Simulation summary

Compound, Space group, Method, Remark, Result
Ba2Sn2Sb2P, C2/m, r²SCAN+rVV10, -, energy of formation -0.72 eV per atom
Mn2Ni3Zn, P4/mmm, DFT (r2SCAN), -, field gradient Vzz (Mn) 0.75 ×10²¹ V/m²; field gradient's asymmetry (Mn) 0.00; quadrupole coupling size (Mn) 6.01 MHz; highest NQR line (Mn) 1.80 MHz; field gradient Vzz (Zn) -1.26 ×10²¹ V/m²; field gradient's asymmetry (Zn) 0.00
monoclinic Au4Sr2Ba3, No. 12, DFT (r2SCAN), -, volume 39.1 Å³ per atom
BaRuIrP2, I-4m2, DFT (r2SCAN), -, states at Fermi level with spin-orbit coupling 0.32 per eV per atom
Ta5W4Ir, P4/mmm, DFT (r2SCAN), -, mean interband ε2 from 800 to 2500 nm 57
triclinic C44H28, No. 2, r²SCAN+rVV10, -, mean Bader charge (C) -0.03 e; mean Bader charge (H) 0.05 e
TiMnB4, P6/mmm, DFT (r2SCAN), -, field gradient Vzz (Ti) 2.41 ×10²¹ V/m²; field gradient's asymmetry (Ti) 0.00; quadrupole coupling size (Ti) 14.4 MHz; highest NQR line (Ti) 3.09 MHz; field gradient Vzz (Mn) 2.14 ×10²¹ V/m²; field gradient's asymmetry (Mn) 0.00
rhombohedral Ca4Te3, No. 166, r²SCAN+rVV10, -, sunlight absorbed by an opaque piece 77 %; daylight through a 10 nm film 69 %; width of hyperbolic range 0.05 eV; mean interband ε2 from 800 to 2500 nm 4.5
rhombohedral Ba4N2ClF, No. 166, hybrid DFT (HSE06), -, calculated least direct gap 1.87 eV; calculated band gap with spin-orbit coupling 1.86 eV
BaAg2P2, I4/mmm, DFT (r2SCAN), -, wavelength (dip in reflectance) 450 nm; reflectance (dip in reflectance) 34 %
La4PdS7, C2/m, DFT (r2SCAN), -, volume 24.9 Å³ per atom
L12-ordered Pd3Ni, -, DFT (r2SCAN), -, volume 14.0 Å³ per atom
tetragonal MnMo3Nb4, No. 123, DFT (r2SCAN), -, shear modulus 68.7 GPa; Young's modulus 184 GPa; Poisson ratio 0.34; density 9.04 g/cm³; hydrostatic bulk modulus 186 GPa; universal anisotropy index 0.86
HgV2(P2O7)2, P-1, r²SCAN+U, -, elastic constant (C24) 27.9 GPa; elastic constant (C25) 23.4 GPa; elastic constant (C26) -5.9 GPa; elastic constant (C34) 12.1 GPa; elastic constant (C35) -0.2 GPa; elastic constant (C36) -21.5 GPa
monoclinic CrMn2Li3O6, No. 12, r²SCAN+U shifted to the HSE06 gap, -, refractive index at 589 nm (at 20° from c) 1.98; refractive index at 589 nm (along b) 2.11; refractive index at 589 nm (at 35° from a) 2.33
triclinic C16H28CoN10O10, No. 2, r²SCAN+rVV10, -, energy of formation -0.41 eV per atom
Y2Ir3Ge5, Ibam, DFT (r2SCAN), -, states at Fermi level with spin-orbit coupling 0.33 per eV per atom
tetragonal Zn3PdTi12, No. 123, DFT (r2SCAN), -, mean Bader basin volume (Ti) 14.0 Å³; mean Bader basin volume (Pd) 26.0 Å³; mean Bader basin volume (Zn) 21.6 Å³
Cs2CdHfS4, Fddd, hybrid DFT (HSE06), -, calculated least direct gap 4.01 eV; calculated band gap with spin-orbit coupling 3.99 eV; calculated least direct gap with spin-orbit coupling 4.01 eV
orthorhombic AuPt5Ca6, No. 71, DFT (r2SCAN), -, interband ε2 (0.5 eV) 15; interband ε2 (0.75 eV) 22; interband ε2 (1 eV) 38; interband ε2 (1.25 eV) 52; interband ε2 (1.5 eV) 39; interband ε2 (2 eV) 14
TaNiSe3, P21/m, r²SCAN+rVV10, -, mean Bader basin volume (Ni) 13.0 Å³; mean Bader basin volume (Ta) 13.4 Å³; mean Bader basin volume (Se) 27.0 Å³
TlCrSn2Cl8, P-1, r²SCAN+U+rVV10, "Some of its fitted couplings may be false, so none of these values can be relied on", Curie Weiss temperature 1.6 K
Ca8Pd2Au3, Cmmm, DFT (r2SCAN), -, states at the Fermi level per eV per atom of its element (Ca 3d) 0.49; states at the Fermi level per eV per atom of its element (Pd 4d) 0.054; states at the Fermi level per eV per atom of its element (Au 5d) 0.030
C15 Laves phase Mg2Ce, -, DFT (r2SCAN), -, field gradient Vzz (Mg) 0.73 ×10²¹ V/m²; field gradient's asymmetry (Mg) 0.16; quadrupole coupling size (Mg) 3.51 MHz; highest NQR line (Mg) 1.05 MHz
LuV2Al20, Fd-3m, DFT (r2SCAN), -, mean Bader basin volume (Lu) 15.5 Å³; mean Bader basin volume (V) 15.2 Å³; mean Bader basin volume (Al) 16.2 Å³
monoclinic WSn3O6, No. 15, r²SCAN+rVV10, -, mean electron mass 1.60 electron masses
YPd4In6, I-42m, DFT (r2SCAN), -, permittivity at 633 nm (ε1) 2.0; permittivity at 633 nm (ε2) 26
tetragonal RuFeSrAs2, No. 119, DFT (r2SCAN), -, calculated band gap 0.00 eV
orthorhombic Ga2RhSc, No. 63, DFT (r2SCAN), -, colour CIELAB (L*) 75; colour CIELAB (a*) 6; colour CIELAB (b*) 2; colour CIELAB (C*) 6
Ca3LaY2Te6, C2/m, r²SCAN+rVV10, -, calculated band gap 0.00 eV
hexagonal TlPdDy, No. 189, DFT (r2SCAN), -, interband ε2 (0.5 eV) 36; interband ε2 (0.75 eV) 31; interband ε2 (1 eV) 36; interband ε2 (1.25 eV) 24; interband ε2 (1.5 eV) 24; interband ε2 (2 eV) 19
orthorhombic VAuCs2S4, No. 70, r²SCAN+rVV10 shifted to the HSE06 gap, -, refractive index at long wavelengths 2.34; electronic permittivity 5.49; refractive index at 589 nm 2.88; birefringence at long wavelengths 0.220; birefringence at 589 nm 0.517; onset of direct absorption at 1 per μm 2.09 eV